Computed values

MACE-MPA-0 (machine-learned potential) predicts that the Sr2CN2Cl2(100) surface [C2/m, monoclinic] (t_film = 4.8 Å) has an E_surf of 0.63 J/m2.
optB86b-vdW gives the β-NiAl(110) surface (t_film = 12.3 Å) (remark: doubtful: it includes the strain energy of another functional's geometry) an E_surf of 1.87 J/m2.
DFT-PBEsol predicts that the ordered InAs0.5Sb0.5(11-20) surface [P3m1, trigonal] (t_film = 4.4 Å) has an E_surf of 0.36 J/m2.
DFT (LDA) gives the Ga(010) surface [Cmce, orthorhombic] (t_film = 15.5 Å) (remark: doubtful: it includes the strain energy of another functional's geometry) an E_surf of 1.22 J/m2. As measured, Ga (Cmce) has a mean surface energy of 0.77 J/m² (293 K).
PET-OMat-S (machine-learned potential) gives the NiIn2(101) surface [I4/mcm, tetragonal] (t_film = 8.4 Å) an E_surf of 0.64 J/m2.
DFT-r2SCAN gives the wurtzite CdS(11-20) surface (t_film = 10.3 Å) (remark: doubtful: it includes the strain energy of another functional's geometry) an E_surf of 0.44 J/m2.
DFT-PBEsol predicts that the (100) surface of Ba2Ca5 [C2/m] (6.6 Å film) has an E_surf of 0.49 J/m2.
PET-OMat-S (machine-learned potential) predicts that the FePtNi2(110) surface [Pmmm, orthorhombic] (t_film = 4.2 Å) has an E_surf of 1.78 J/m2.
PET-MAD-S 1.6 (machine-learned potential) predicts that the (111) surface of Ni3Si [Pm-3m] (6.1 Å film) has an E_surf of 2.15 J/m2.
DFT-r2SCAN gives the TiCu2(001) surface [Cmcm, orthorhombic] (t_film = 8.7 Å) an E_surf of 1.77 J/m2.
DFT-PBE predicts that the Nb3CN2(001) surface [Immm, orthorhombic] (t_film = 14.1 Å) (remark: doubtful: it includes the strain energy of another functional's geometry) has an E_surf of 1.81 J/m2.
PET-OMat-S (machine-learned potential) gives the (010) surface of TaNbP4 [Cm] (6.5 Å film) an E_surf of 1.67 J/m2.